DFT results

Crystal; Space group; Case; Theory; Remark; Result
V5S8; C2/m; Sc substituting for V (site 1 of 3), 1 in 10; optPBE-vdW; doubtful: it includes the strain energy of another functional's geometry; ΔE_sub -2.0 eV
orthorhombic intermetallic MnFe3Ni8; #22; Pt substituting for Fe (Pt_Fe) (next to 12 Ni), site fraction 1/9; r2SCAN+rVV10; doubtful: it includes the strain energy of another functional's geometry; ΔE_sub 0.0 eV
YbPdTl; P31m; In substituting for Tl, 1 in 9; r2SCAN+SOC; -; electronic density of states near the Fermi level (within about 0.4 eV) 3.333 states/eV per atom
monoclinic intermetallic Mn3Ga2Al2; #12; (100) facet, slab thickness = 12.1 Å; r2SCAN; -; surface formation energy 1.5 J m⁻²
Ca2Rh4InSb3; P-4m2; neutral Rh vacancy (site 2 of 3), 30-atom cell; PBEsol; -; electronic density of states near the Fermi level (within about 0.4 eV) 0.582 states/eV per atom
tetragonal intermetallic FeGa3; #136; Na substituting for Fe (Na_Fe), site fraction 1/8; BEEF-vdW; doubtful: it includes the strain energy of another functional's geometry; ΔE_sub 3.5 eV
orthorhombic chromium iron aluminum boride CrFe2AlB4; #47; Ga substituting for Al (Ga_Al), site fraction 1/4; PET-OMat-S (machine-learned potential); -; ΔE_sub 0.8 eV
cubic intermetallic TiVFeCo; #216; (110) facet, slab thickness = 4.1 Å; PBEsol+SOC; doubtful: it includes the strain energy of another functional's geometry; surface formation energy 2.3 J m⁻²